Calculated properties

We ran r2SCAN on the (001) surface of Cs3Zn3As2P in Cmcm (remark: may be polar) and found that its surface energy is 0.4 J/m².
We ran r2SCAN on the (01-15) surface of ScTi2Mo2Tc2 in R-3m and found that its surface energy is 2.5 J/m².
When the (01-12) surface of La2O3 in R-3c is calculated with r2SCAN, the surface energy is 0.8 J/m².
When the (112) surface of TaPt5Si in P4/mmm is calculated with r2SCAN, the surface energy is 1.5 J/m².